First-principles data

compound, space group, method, remark, result, observed
MgCoSb6, C2/m, r2SCAN+rVV10, -, mass density 6.35 g cm⁻³; energy relative to the most stable decomposition products 136 meV/atom; cohesion energy 2.99 eV/atom; DOS at E_F 0.37 per eV per atom, -
Sc2SnTe5, C2/m, r2SCAN+rVV10, -, mean atomic volume 31 Å3/atom, -
Ta10Ir4Cu, P4_2/mnm, r2SCAN meta-GGA, -, mass density 17.80 g cm⁻³; cohesion energy 7.96 eV/atom; DOS at E_F 0.562 per eV per atom, -
Mg3MoN4, P1, HSE06 hybrid DFT, -, computed energy band gap 2.3 eV, -
Fe3SnSi, Pm, r2SCAN meta-GGA, -, mean atomic volume 16 Å3/atom, -
KSbO3-type Bi3Mn3O11, -, r2SCAN+U, -, bulk modulus B_0 167 GPa, -
Sc2Cr3S12(11-1) slab, C2/m, r2SCAN meta-GGA, -, γ_surf 0.4 J/m2, -
Sc2Ta2N, I4122, r2SCAN meta-GGA, the magnetic order is undecided, largest atom-resolved magnetic moment 0.18 μB; saturation magnetisation μ_0M_s 0.00 T; abs(P(E_F)) 0.00 %; energy gain of the FM state over the most stable alternative spin configuration -85 meV per magnetic atom, -
SrTaCu2As3, C2, r2SCAN+rVV10, -, mass density 6.62 g cm⁻³; energy relative to the most stable decomposition products 100 meV/atom; cohesion energy 4.51 eV/atom, -
Ag2CdGeTe4, P-42m, r2SCAN+rVV10, -, shear modulus G 12 GPa; Young's modulus of elasticity 33 GPa, -
ScGaO, R-3, r2SCAN meta-GGA, -, heat of formation -2.3 eV/atom, -
wurtzite-derived BeSiN2, -, "a learned potential, quasi-harmonic to first order, on a structure that the potential relaxed and DFT didn't", -, thermal expansion coefficient along the c axis at 300 K from a machine-learned potential 3.0 ×10⁻⁶ K⁻¹, -
BiSnTe, P-3m1, r2SCAN+rVV10, -, heat of formation -0.1 eV/atom, -
Li8Mn3Si4O15, Cm, r2SCAN+U, the magnetic order is undecided, magnetic moment 0.2 μB per atom, -
Mn3CoRu4, P-3m1, r2SCAN meta-GGA, -, largest atom-resolved magnetic moment 3.43 μB; saturation magnetisation μ_0M_s 0.00 T; abs(P(E_F)) 0.00 %; energy gain of the FM state over the most stable alternative spin configuration -188 meV per magnetic atom, -
Li6Mn2O5F3, Cc, r2SCAN+U, -, largest atom-resolved magnetic moment 3.25 μB; saturation magnetisation μ_0M_s 0.00 T; energy gain of the FM state over the most stable alternative spin configuration -8 meV per magnetic atom, -
FeIn2Si, P2_1/m, r2SCAN meta-GGA, -, mean atomic volume 19 Å3/atom, -
Ta3O(02-21) slab, R-3c, r2SCAN meta-GGA, -, γ_surf 2.2 J/m2, -
Cr2Te3, P-31c, r2SCAN meta-GGA, -, mass density 6.28 g cm⁻³; energy relative to the most stable decomposition products -8 meV/atom; cohesion energy 3.22 eV/atom; DOS at E_F 0.23 per eV per atom, density = 7 g/cm³
Fe5ZnN2, Cmmm, r2SCAN meta-GGA, the magnetic order is undecided, magnetic moment 1.4 μB per atom, -
Mg5CrAs4, P-3m1, r2SCAN+rVV10, -, heat of formation -0.6 eV/atom, -
VSi2, Fddd, r2SCAN meta-GGA, -, heat of formation -0.4 eV/atom, VSi2 (P6222): formation enthalpy = -30 kcal/mol (298 K)
Nb2SiC, P6_3/mmc, r2SCAN meta-GGA, -, shear modulus G 118 GPa; Young's modulus of elasticity 299 GPa, -
NbO2F, Pc, r2SCAN meta-GGA, -, magnetic moment 0.0 μB per atom, -